* LiZn₃B (lithium zinc boride) (No. 191), at 12 GPa: GGA-PBE (remark: doubtful) density of states within about 0.2 eV of the Fermi level 0.220 states/eV per atom
* LaCrGe₂ (lanthanum chromium germanide) (No. 63), +3.38% shear strain between [100] and [001]: GGA-PBE density of states within about 0.2 eV of the Fermi level 0.564 states/eV per atom, spin polarisation near the Fermi level -9.57 %, largest spin moment on one atom 3.171 μB, energy relative to the unstrained cell 1.055 meV/atom, shear stress 0.442 GPa
* moncheite (platinum ditelluride): PBE+D3(BJ) density of states within about 0.2 eV of the Fermi level 0.422 states/eV per atom, mean Fermi velocity 5.999 10⁵ m/s, shear modulus (Hill average) 41.57 GPa, Young's modulus (Hill average) 105.0 GPa, elastic constant C11 164.7 GPa, elastic constant C12 55.56 GPa
* CsCl-type HfOs, -1% biaxial strain in the (111) plane: rev-vdW-DF2 density of states within about 0.2 eV of the Fermi level 0.142 states/eV per atom, energy relative to the unstrained cell 4.377 meV/atom, mean in-plane stress, positive in tension -4.224 GPa
* Mn-Fe-Pt-Co compound MnFePtCo₅ (No. 47): GGA-PBEsol density of states within about 0.2 eV of the Fermi level 1.254 states/eV per atom, spin polarisation near the Fermi level -37.21 %, largest spin moment on one atom 2.938 μB
* BaSrHgAs2 (P3m1), +3% uniaxial strain along [1-100]: GGA-PBEsol (remark: doubtful) density of states within about 0.2 eV of the Fermi level 0.117 states/eV per atom
* rock-salt ZnTe (Fm-3m), on the lattice of MnTe: LDA density of states within about 0.2 eV of the Fermi level 0.480 states/eV per atom, mean Fermi velocity 7.003 10⁵ m/s
* rhombohedral elemental antimony (No. 166): GGA-PBE (remark: doubtful) density of states within about 0.2 eV of the Fermi level 0.066 states/eV per atom
* PtNiS₂ (platinum nickel sulfide) (No. 47), -3% biaxial strain in the (001) plane: GGA-PBE density of states within about 0.2 eV of the Fermi level 0.246 states/eV per atom, energy relative to the unstrained cell 15.22 meV/atom, mean in-plane stress, positive in tension -4.612 GPa
* IrNiGe₂ (iridium nickel germanide) (No. 31), -0.5% biaxial strain in the (001) plane: GGA-PBE density of states within about 0.2 eV of the Fermi level 0.190 states/eV per atom, energy relative to the unstrained cell 0.616 meV/atom, mean in-plane stress, positive in tension -1.256 GPa
* Ba₂CdGeO₅ (No. 25): r2SCAN+rVV10 density of states within about 0.2 eV of the Fermi level 0.148 states/eV per atom
* InBNSb (No. 156), +2.4% biaxial strain in the (0001) plane: LDA (VWN) density of states within about 0.2 eV of the Fermi level 0.144 states/eV per atom